Simulation summary

Compound	Symmetry	Case	Method	Remark	Defect formation energy [eV]
In5GaP2As4	P3m1	As_P× defect (next to 4 In), 36-atom simulation cell, with respect to the elemental phases	MS-PBEl	doubtful: it includes the strain energy of another functional's geometry	0.00
WMo3Ru12	P-6m2	W_Ru× defect (next to 2 Mo, 8 Ru and 2 W), 48-atom simulation cell, with respect to the elemental phases	PBEsol	-	0.53
SiSn	C2	V_Sn× defect (site 3 of 3), tin-rich, 30 atoms/cell	r²SCAN+SOC	doubtful: it includes the strain energy of another functional's geometry	2.26
Sc2CuGa2	C2/m	Cu_Sc× defect (10-fold site), 30-atom simulation cell, with respect to the elemental phases	LDA	doubtful: it includes the strain energy of another functional's geometry	2.05
Ta2Mo2Se5Te3	P3m1	neutral Se vacancy (site 2 of 5), 36-atom cell, from the pure elements	r²SCAN+rVV10	-	3.42
Y3Sc4N7	R-3m	V_Y× defect (site 1 of 2), 42-atom simulation cell, with respect to the elemental phases	r2SCAN	-	9.10
In5AlAs4Sb2	P1	Cu_i× defect, 24-atom simulation cell, with respect to the elemental phases	r2SCAN	doubtful	1.49
Ca3Cu7Zn2	C2/m	V_Cu× defect (6-fold site), 36-atom simulation cell, with respect to the elemental phases	r2SCAN	-	1.13
BaCrNiAs2	I-4m2	Cr_As× defect, 25-atom simulation cell, with respect to the elemental phases	r2SCAN	doubtful	4.30
Zn6Se5Te	P31m	V_Zn× defect (site 2 of 3), 36-atom simulation cell, with respect to the elemental phases	PBEsol	-	2.97
Ta2Nb2VN5	P-6m2	neutral antisite vanadium on the tantalum sublattice, 40-atom simulation cell, with respect to the elemental phases	HSE06	doubtful: it includes the strain energy of another functional's geometry	0.29
ZnCr2Te4	Fd-3m	V_Te× defect, 28-atom simulation cell, with respect to the elemental phases	r2SCAN	-	2.42